Simulation summary

Task: estimate the transition-state theory on RPBE with r2SCAN+rVV10's prefactor result for Bi/Pt(111) (single adatom) (remark: the same calculation in r2SCAN+rVV10 missed its lab check on barriers).
Answer: adatom hop rate per path along the easy diffusion direction at 25 °C 5.8e+08 s⁻¹, adatom hop rate per path along the easy diffusion direction at 100 °C 2.9e+09 s⁻¹, adatom hop rate per path along the easy diffusion direction at 250 °C 1.8e+10 s⁻¹ and adatom hop rate per path along the easy diffusion direction at 400 °C 5e+10 s⁻¹

Task: estimate the HSE06 result for Cl on O's site next to Ge on Al's site in α-Al2O3 [R-3c] (charge -1, spin 1/2, about C1 symmetry, nucleus: Al with 5 O at 1.80 to 1.99 Å and 1 Cl at 2.12 Å, 4.4 Å from the atom with the most spin) (remark: the isotropic part lacks core polarization).
Answer: a_iso(²⁷Al) 15.4 MHz and ²⁷Al anisotropic hyperfine constant b (A∥ = a + 2b) 1.13 MHz

Task: estimate the r2SCAN+rVV10 result for a bilayer of PtSSe (Se-Pt-S from the bottom) on ZrS2 sliding from AbC AbC to AbC BcA stacking (sites lettered from the bottom, anions in capitals, strained to a common lattice) (remark: not checked against measurements).
Answer: Eb in AbC AbC stacking 18.45 meV Å⁻², sliding barrier relative to AbC AbC stacking 24.58 meV per unit cell, energy barrier per unit area for interlayer sliding away from AbC AbC stacking 2.142 meV Å⁻², sliding energy barrier from AbC BcA stacking 8.23 meV per unit cell and τ_max for interlayer sliding out of AbC AbC stacking 465 MPa

Task: estimate the r2SCAN+rVV10 result for the reaction Hf* + 4 F* + 4 NH3(g) → Hf vacancy + Hf(NH2)4(g) + 4 HF(g) at a top Hf atom (originally bonded to 6 F) on HfF4(100) (1.52 nm² cell) (remark: this method missed its lab check on which materials etch).
Answer: overall reaction energy per atom removed 8.69 eV